Calculated properties

| formula | case | functional | remark | formation energy in the Al-rich limit (bulk Al reference) [eV] |
|---|---|---|---|---|
| Al atom inserted into amorphous Ru80P20 | relaxed from the largest voids, site-averaged | r2SCAN | not checked against measurements; a learned potential made the glass | -0.60 |